monoclinic ZrO₂, nearest-neighbor Si_{Zr}–Nb_{Zr} pair, charge 0, spin 1/2, about C1 symmetry, nucleus: Zr with 7 O at 2.03 to 2.36 Å, 3.5 Å from the atom with the most spin
functional: r2SCAN on HSE06 geometries
net spin on the atom (in its Voronoi cell): 0.005 electrons

monoclinic HfO₂, nearest-neighbor Zr_{Hf}–Nb_{Hf} pair, charge -1, spin 1, about C1 symmetry, nucleus: Hf with 7 O at 2.04 to 2.26 Å, 3.41 Å from the atom with the most spin
functional: PBEsol on HSE06 geometries
net spin on the atom (in its Voronoi cell): 0.018 electrons

Al1 N1, vanadium on the Al site, charge -1, spin 3/2, about C1 symmetry, nucleus: Al with 4 N at 1.86 to 1.91 Å, 3.03 Å from the atom with the most spin
functional: DD-PBE0 on HSE06 geometries
net spin on the atom (in its Voronoi cell): 0.007 electrons

HfSiO4 (space group I41/amd), Al on Si's site next to N on O's site, charge +1, spin 1/2, about C1 symmetry, nucleus: Si with 4 O at 1.60 to 1.75 Å, 2.55 Å from the atom with the most spin
functional: HSE06
remark: this charge is never the stable one
net spin on the atom (in its Voronoi cell): 0.009 electrons
net s spin on the atom (in its PAW sphere): 0.003 electrons
net p spin on the atom (in its PAW sphere): 0.007 electrons
net d spin on the atom (in its PAW sphere): 0.002 electrons

diamond-cubic Ge (space group Fd-3m), Mn on Ge's site, at the measured lattice, charge -1, spin 2, about Cs symmetry, nucleus: Mn with 4 Ge at 2.46 to 2.50 Å, part of the defect and with the most spin
functional: r2SCAN on HSE06 geometries
net spin on the atom (in its Voronoi cell): 4.253 electrons

3C-SiC (space group F-43m), N on C's site next to a vacancy of Si, 3C polytype, charge -1, spin 1, about C3v symmetry, nucleus: Si with 4 C at 1.82 to 1.91 Å, 1.82 Å from the atom with the most spin, mean of 3 alike
functional: r2SCAN on HSE06 geometries
net spin on the atom (in its Voronoi cell): 0.001 electrons

Ga1 In1 O4 Zn1 (space group P2/m, no. 10), nearest-neighbor Fᵢ–Li_{Zn} pair, Ga and Zn ordered in rows, charge -1, spin 1/2, about C1 symmetry, nucleus: F with 1 Li at 1.80 Å, 1 Ga at 1.87 Å and 1 Zn at 2.13 Å, part of the defect, 2.19 Å from the atom with the most spin
functional: r2SCAN on HSE06 geometries
net spin on the atom (in its Voronoi cell): 0.073 electrons

ordered Hf₀.₅Zr₀.₅O₂ (space group Pc, no. 7), nearest-neighbor V_{O}–Sr_{Hf} pair, polar orthorhombic phase, Hf and Zr in alternate (001) planes, charge -1, spin 1/2, on the O site with 2 Hf and 1 Zr at a mean 2.11 Å, about C1 symmetry, nucleus: Hf with 6 O at 2.03 to 2.22 Å, 3.59 Å from the atom with the most spin
functional: DD-PBE0 on HSE06 geometries
net spin on the atom (in its Voronoi cell): 0.158 electrons

A-type La₂O₃, nearest-neighbor V_{O}–Y_{La} pair, charge +1, spin 1/2, on the O site with 6 La at a mean 2.73 Å, about Cs symmetry, nucleus: La with 7 O at 2.35 to 2.74 Å, 7.33 Å from the atom with the most spin
functional: DD-PBE0 on HSE06 geometries
net spin on the atom (in its Voronoi cell): 0.001 electrons

Si, nearest-neighbor Pt_{Si}–In_{Si} pair, charge 0, spin 1/2, about Cs symmetry, nucleus: Si with 4 Si at 2.36 Å, 7.85 Å from the atom with the most spin, mean of 2 alike
functional: r2SCAN on HSE06 geometries
net spin on the atom (in its Voronoi cell): 0.018 electrons

bixbyite Y₂O₃, nearest-neighbor V_{O}–F_{O} pair, charge 0, spin 1/2, about C1 symmetry, nucleus: Y with 4 O at 2.22 to 2.35 Å and 1 F at 2.58 Å, with the most spin
functional: r2SCAN on HSE06 geometries
net spin on the atom (in its Voronoi cell): 0.307 electrons

alpha-Al2O3 (space group R-3c), Cl on O's site next to La on Al's site, charge 0, spin 1/2, about C1 symmetry, nucleus: Cl with 3 Al at 2.13 to 2.25 Å and 1 La at 2.61 Å, part of the defect, 2.61 Å from the atom with the most spin
functional: PBEsol on HSE06 geometries
remark: this charge is never the stable one
net spin on the atom (in its Voronoi cell): 0.035 electrons